compound & theory & remark & Al-Br separation at the saddle point for the dissociating bond [Å] & abs(ν_imag) at the TS, rigid slab [1/cm] & net Bader charge on the adsorbate in the activated complex [e] & change in forward activation energy on including zero-point energy [eV] \\
\hline
the reaction Al(CH3CH(CH2)CH3)2Br* → Al(CH3CH(CH2)CH3)2* + Br* on Al-terminated D023-ZrAl3(110) & rev-vdW-DF2 & a lower path, on which other bonds change too, may exist & 2.94 & 22 & -0.93 & -0.01 \\